RPBE//rev-vdW-DF2 predicts that the reaction Rh(acac)3(g) + 3/2 CH3OH(g) → Rh(s) + 3 Hacac(g) + 3/2 HCHO(g) (Hacac: acetylacetone (enol), acac: acetylacetonate) (remark: this method missed its lab check, putting depositions too far uphill) has an electronic reaction energy of 0.31 eV, a reaction free energy with each gas at 1 bar (200 °C) of -1.69 eV, a reaction free energy with each gas at 1 bar (300 °C) of -2.05 eV and a reaction free energy with each gas at 1 bar (400 °C) of -2.40 eV.